Simulation summary

ωB97M-V/C-PCM//B3LYP-D4 predicts that the aqueous cleavage of the Al-F bond of [AlF(H2O)4-F]⁺ by F⁻ (3 further explicit waters, etchant at 1 mol/L, a path on which the metal first binds the new group) (remark: this method missed its lab check) has a Gibbs energy change ΔG for forming the prereaction complex from the separated reactants at 25 °C of -32.2 kJ mol⁻¹, a Gibbs free energy change at 25 °C from the separated reactants to transition state 1 (Al-F bond-forming step) of 9.6 kJ mol⁻¹, a Gibbs free energy change from the separated reactants to the bond-intact intermediate bearing a new non-water ligand on the metal center at 25 °C of -61.0 kJ mol⁻¹, a free energy of the second transition state (Al–F bond breaking) relative to the isolated reactants at 25 °C of 9.9 kJ mol⁻¹ and a G_rel of the product complex (25 °C, reference: infinitely separated reactants) of -34.3 kJ mol⁻¹.
ωB97M-V/SMD//B3LYP-D4 with 12 explicit outer waters predicts that aqueous [Cu(C2H4NO2)(OH)]⁻ (linear, singlet, ligand bound by 1 amine N; ligand, in any protonation state: glycinate) has a total outer-water charge (IAO) of -0.47 e.
vdW-DF2 predicts that ZrCp(NMe2)3 adsorbed on Mo(110), with half a layer of O in threefold hollows (2×1) (coverage 0.89 per nm², reacted: split into ZrC9H17N2 (on Mo and O) and C2H6N (on Mo), 1 Zr-N bond opened) (remark: not checked against measurements; other products may be lower) has a reactive chemisorption energy, gas-phase reference (negative = exothermic) of -2.12 eV.
r2SCAN + T-matrix and Boltzmann transport gives an O-for-As substitution (O_As) in cubic indium(III) arsenide (F-43m, #216) ([defect] = 1×10²⁰ cm⁻³, q = +1, ignoring scattering from mobile carriers) (remark: this method missed its lab check on dopants that give free carriers; the host's gap nearly or wholly closes in this functional; rough, as an atom is too loosely held to be harmonic) a mode-averaged phonon scattering rate at 0.5 THz due solely to defect-induced mass disorder of 0.016 ns⁻¹, a mode-averaged phonon scattering rate at 1 THz due solely to defect-induced mass disorder of 0.34 ns⁻¹, a mode-averaged phonon scattering rate at 1.5 THz due solely to defect-induced mass disorder of 3.8 ns⁻¹ and a mode-averaged phonon scattering rate at 2 THz due solely to defect-induced mass disorder of 7.3 ns⁻¹.
CCSD(T)//ωB97X-D3(BJ) gives the gas-phase dissociative ionization e⁻ + SiMe3I → SiMe3⁺ + I + 2 e⁻ (remark: not checked against measurements) a minimum energy thermochemically required for the reaction at 0 K of 9.73 eV.
ωB97M-V/C-PCM//B3LYP-D4 gives the aqueous cleavage of the Si-Si bond of Si(SiH3)2(OH)-SiH3 (a cluster model of silicon) by HF with H3O⁺ (3 further explicit waters, etchant at 1 mol/L, its parts already together, an alternative to the lowest path found, direct path with no adduct) (remark: this method missed its lab check; a structure keeps a stray imaginary mode) a ΔG‡(25 °C, largest rise from reactants or any earlier minimum) of 149.8 kJ mol⁻¹.
harmonic transition-state theory on r2SCAN+rVV10//rev-vdW-DF2 gives breakdown of RhCl(PF3)2* into RhCl(PF3)* and PF3* on an Rh(111) surface carrying a preadsorbed H layer of 5.1 atoms per nm² (simulation cell of 1.57 nm² in the surface plane) (remark: the same calculation in rev-vdW-DF2 missed its lab check on clean surfaces' barriers; it may split as it lands; the slab's lower magnetic state isn't used; may be too fast, as any rise to the separated fragments isn't counted) a log10 of the forward rate constant in s⁻¹ at 200 °C of 9.6, a log10 of the forward rate constant in s⁻¹ at 300 °C of 10.2 and a log10 of the forward rate constant in s⁻¹ at 400 °C of 10.6.
transition-state theory on optB88-vdW//r2SCAN+rVV10 gives the reaction Cl* + aniline → NHPh* + HCl on α-cristobalite SiO2(101) with 4.9 Cl per nm² (1.63 nm² cell, gas at 10 Pa) (remark: not checked against measurements) an Ea,des of the gaseous product at 250 °C (Arrhenius) of 0.27 eV and a log10[k_des(product) (s⁻¹)] at 250 °C of 12.4.
hybrid DFT (HSE06) predicts that interstitial oxygen in amorphous indium gallium oxide (In:Ga = 1:5) (site hosting a peroxo group at defect charge 0, each O bound to two Ga (1.93, 2.01 Å for one and 1.94, 2.18 Å for the other), Fermi level at the bottom of the conduction band, with respect to 1/2 O2) (remark: a learned potential made the glass; not checked against measurements, and a related check on crystals missed; a single hole may be bound too weakly; one site in one model) has an energy of formation for charge state -1 of 0.13 eV.
B3LYP-D4/C-PCM with no outer waters predicts that aqueous [MoO3(C9H6NO)(OH)]²⁻ (distorted octahedral, singlet, ligand bound by 1 phenolic O and 1 ring N; ligand, in any protonation state: 8-hydroxyquinolinate) has a maximum harmonic vibrational wavenumber of 3821 cm^-1.
ωB97X-D3(BJ) gives gaseous TaF4(OiPr)⁺ (doublet, cation of: tetrafluoro(isopropoxo)tantalum) a widest F–Ta–O angle of 174 deg.
ωB97M-V//ωB97X-D3(BJ) predicts that the gas-phase dissociation InMe(OH2)⁺ → InMe + H2O⁺ (remark: not checked against measurements) has a ΔE of dissociation at 0 K of 5.91 eV.
r2SCAN ΔSCF on r2SCAN+rVV10 geometries gives an I atom (bonded to C, and to 2 Cu of the surface) of intact adsorbed EtI on bare Cu(111) (coverage 1.14 per nm²) (remark: its lab check passed, but had no case like this) an I 3d5/2 core-level binding energy (CLBE, Fermi-level reference, aligned to one measured peak) of 620.47 eV.
PBE0-D3(BJ) predicts that gaseous FeF (remark: a ground state's spin is unsure) has a dipole moment of the molecule, μ of 2.17 D, a HOMO energy level of -5.96 eV, a calculated HOMO-LUMO energy gap of 2.97 eV, a ZPE of 3.9 kJ mol⁻¹, a standard absolute molar entropy, 298 K of 241 J/(mol K) and a strongest infrared absorption peak, harmonic wavenumber of 658 cm^-1.
DFT (r2SCAN) predicts that InP (F-43m) (in biaxial tension in (111), equal strains in the plane, free along its normal) has a strain energy at 12% biaxial strain of 257.7 meV per atom, a strain energy at 14% biaxial strain of 333.3 meV per atom, a strain energy at 16% biaxial strain of 413.4 meV per atom, a strain energy at 18% biaxial strain of 496.5 meV per atom, a strain energy at 20% biaxial strain of 581.6 meV per atom and a strain energy at 22% biaxial strain of 667.5 meV per atom.
transition-state theory on r2SCAN+rVV10 gives the reaction O-H* + SiMe2(NMe2)2 → O-SiMe2(NMe2)* + HNMe2 (SiMe2(NMe2)2 = bis(dimethylamino)dimethylsilane) on amorphous TiO2 with 4.1 OH per nm² (1.46 nm² cell, gas at 10 Pa) (remark: this method missed its lab check on sticking probabilities; one patch of a glass that a learned potential made; the saddle may be that of another motion) a log₁₀ of the net reaction rate per surface site (s⁻¹) at 150 °C, side reactions ignored of 4.2, a log₁₀ of the net reaction rate per surface site (s⁻¹) at 250 °C, side reactions ignored of 2.8, a log₁₀ of the net reaction rate per surface site (s⁻¹) at 350 °C, side reactions ignored of 1.5 and a log₁₀ of the net reaction rate per surface site (s⁻¹) at 450 °C, side reactions ignored of 0.6.
optB88-vdW//r2SCAN+rVV10 predicts that the reaction RuO4 → RuO4* (between the inhibitors) at a full inhibitor layer of butanethiol (bound by BuSH → C4H9S* + ½ H2; 5.7 per nm²) on clean (0001) facet of Ru (lateral cell area: 1.57 nm²) (remark: not checked against measurements; the adsorbed precursor is ionized, so this holds only at about one per cell; the inhibitors move aside, over an unknown barrier; the top may be a constrained point on the way into the layer) has a surface reaction barrier starting from the adsorbed state of 1.34 eV.
LAK on r2SCAN geometries gives an O atom (bonded to 1 In, 1 Ga and 2 Zn at 1.87 to 2.25 Å) in amorphous oxide with a metal composition of In:Ga:Zn = 1:1:2 (sample 6, generated by quenching, no defect introduced) (remark: such values missed their lab check; a learned potential made the glass) a ¹⁷O QCC (C_Q) of -2.72 MHz.
one-shot HSE06 on r2SCAN+rVV10 orbitals and geometries predicts that a substrate-free Hf0.5Zr0.5O2 film with a thickness of 5 cation layers, cut parallel to the (111) plane of the polar Pca21 crystal (polar c axis, layer-by-layer Hf/Zr ordering, 1 adsorbed HCl per face per 45 Å² surface unit cell) (remark: this method missed its lab check; sensitive to the arrangement of H; the k-mesh can miss a band edge) has a bulk-referenced IP on the positive side of the polarization of 8.18 eV and a bulk-referenced IP on the negative side of the polarization of 9.78 eV.
LAK on r2SCAN geometries predicts that an In atom (bonded to 5 O; 2.80 Å from the defect) at interstitial H (charge -1; as a hydroxyl; nearest metals Zn at 2.6 Å, In at 2.8 Å, Ga at 2.9 Å, Ga at 2.9 Å and In at 3.1 Å) in amorphous InGaZnO4 of low density (5.53 g/cm³) (remark: such values missed their lab check, which had only other elements; a learned potential made the glass; it may ionize in a larger cell; metals trap two of the electrons, and in HSE06 such forms are almost never as stable as charge +1) has a ¹¹⁵In quadrupolar coupling constant C_Q of 217 MHz.
DFT (r2SCAN) predicts that a Ru-for-B substitution (Ru_B) in c-boron monophosphide (remark: the spin is unsure) has a N_unpaired (q = +1) of 0.0, a N_unpaired (q = 0) of 1, a N_unpaired (q = -1) of 0.0 and a local magnetic moment on the Ru atom in charge state 0, within its PAW sphere of 0.36 μB.
hybrid DFT (HSE06) predicts that interstitial P in 3C-SiC (F-43m) (with the pure elements as reservoirs) (remark: a lower state may be missing; not checked against measurements) has a defect formation energy E^f for a mid-gap Fermi level of 8.07 eV, an equilibrium charge state for a mid-gap Fermi level of 2 e, an E_f(q = +2, EF = E_VBM) of 5.84 eV, an E_f(q = +1, EF = E_VBM) of 7.05 eV and an E_f(q = 0, EF = E_VBM) of 8.88 eV.
ωB97M-V//ωB97X-D3(BJ) gives the gas-phase dissociation toluene⁺ → Ph + CH3⁺ (remark: not checked against measurements) a ΔE of dissociation at 0 K of 5.53 eV.
PBE0-D3(BJ)//ωB97X-D3(BJ) gives the Mo(O)H⁺ + O + 2e⁻ channel in electron ionization of gaseous MoO2H (remark: not checked against measurements) a minimum energy thermochemically required for the reaction at 0 K of 14.20 eV.